SevenNet-0 (machine-learned potential) gives TaCdO3 (Pm-3m, No. 221) a shear modulus (Hill average) of 46.74 GPa, a Young's modulus (Hill average) of 128.7 GPa, an elastic constant C11 of 304.7 GPa, an elastic constant C12 of 107.7 GPa, an elastic constant C44 of 26.90 GPa and a Poisson's ratio (Hill average) of 0.376.

SevenNet-l3i5 (machine-learned potential) predicts that Ni2Pd3Co (C2/m, No. 12) (-4.5% uniaxial strain along [001], other dimensions held) has an energy relative to the unstrained cell of 25.11 meV/atom and a uniaxial stress, positive in tension of -13.96 GPa.

PBEsol gives Ti2SeS (Imm2, No. 44) a density of states within about 0.2 eV of the Fermi level of 0.191 states/eV per atom and a mean Fermi velocity of 2.473 10⁵ m/s.

r2SCAN+D3(BJ) predicts that CuKF2 (P4/mmm, No. 123) has a calculated band gap of 0.00 eV.

PET-OMat-S (machine-learned potential) gives MgCaF4 (P4/mmm, No. 123) (+2% biaxial strain in the (100) plane, other dimensions held) an energy relative to the unstrained cell of 6.036 meV/atom and a mean in-plane stress, positive in tension of 3.761 GPa.

PBE gives NiAl (P-6m2) a lowest optical phonon at the zone centre (negative if imaginary) of 214.4 cm⁻¹.

PBEsol gives PbBi2Ca (P4/mmm, No. 123) a lowest optical phonon at the zone centre (negative if imaginary) of 55.38 cm⁻¹.

MACE-MPA-0 (machine-learned potential) gives TiZrSr2O6 (P4/mbm, No. 127) a volume of 13.3 Å³/atom.

PET-MAD-S 1.6 (machine-learned potential) predicts that Ga3AlO6 (Cm, No. 8) (+2% uniaxial strain along [001], other dimensions held) has an energy relative to the unstrained cell of 4.467 meV/atom and a uniaxial stress, positive in tension of 6.970 GPa.

GW (G0W0@PBE) predicts that wurtzite AlN (P63mc, No. 186) (+0.8% biaxial strain in the (10-10) plane) has a calculated smallest direct gap of 6.023 eV. In experiments on unstrained AlN (2H, P63mc), the band gap is 6.2 eV (direct).

PBE predicts that a sheet of VMoTe4 (on the lattice of WMoTe4) has a calculated band gap of 0.00 eV.

PBE gives a sheet of WMoS4 (on the lattice of WMoSe4) (remark: without LO-TO splitting) a highest zone-center phonon of 424 cm-1.